First-principles data

Compound	Case	Method	Remark	Result
wurtzite Al0.75Sc0.25N with 4.17% Y on the cation sublattice	no applied stress, one quasirandom Al34Sc12Y2N48 supercell, single-domain homogeneous reversal by way of the h-BN-type structure	r²SCAN+rVV10	-	spontaneous polarization (half the charge switched along c) 113.7 μC/cm²; mean travel of the anions relative to the cations 1.088 Å; effective charge of an anion over its travel -3.00 e
wurtzite Al0.67Sc0.33N with 8.33% Ga on the cation sublattice	(0001) layer under equibiaxial strain of +3%, one Al28Sc16Ga4N48 special quasi-random cell, domain-wall-free polarity inversion through the h-BN-like layered structure	LDA	-	spontaneous polarization (half the charge switched along c) 81.5 μC/cm²
wurtzite GaN with 16.7% Gd on the cation sublattice	(0001) layer under equibiaxial strain of +1%, one Ga40Gd8N48 special quasi-random cell, domain-wall-free polarity inversion through the h-BN-like layered structure	PBEsol	-	spontaneous polarization (half the charge switched along c) 116.2 μC/cm²
wurtzite Al0.67Sc0.33N:Zn (12.5% of cation sites) with compensating N vacancies (4.17% of N sites)	no applied stress, one quasirandom Al26Sc16Zn6N46 supercell, single-domain homogeneous reversal by way of the h-BN-type structure	LDA	-	spontaneous polarization (half the charge switched along c) 81.7 μC/cm²
wurtzite Al0.83Sc0.17N with 16.7% Ga on the cation sublattice	no applied stress, one quasirandom Al32Sc8Ga8N48 supercell, single-domain homogeneous reversal by way of the h-BN-type structure	PBEsol	-	spontaneous polarization (half the charge switched along c) 124.2 μC/cm²
wurtzite Al0.67Sc0.33N with 8.33% Ga on the cation sublattice	no applied stress, one quasirandom Al28Sc16Ga4N48 supercell, single-domain homogeneous reversal by way of the h-BN-type structure	LDA	-	spontaneous polarization (half the charge switched along c) 110.6 μC/cm²
Hf0.5Zr0.5O2 in the polar orthorhombic Pca2_1 phase	(111) film, +3% biaxial strain, Hf16Zr16O64 SQS cell, homogeneous polarization switching via the tetragonal phase	LDA	not checked against measurements; the tetragonal structure is no minimum here, so the path may pass by others	spontaneous polarization (half the charge switched along c) 47.7 μC/cm²
wurtzite Al0.75Sc0.25N with 16.7% Ga on the cation sublattice	(0001) layer under equibiaxial strain of -1%, one Al28Sc12Ga8N48 special quasi-random cell, domain-wall-free polarity inversion through the h-BN-like layered structure	PBEsol	-	spontaneous polarization (half the charge switched along c) 124.2 μC/cm²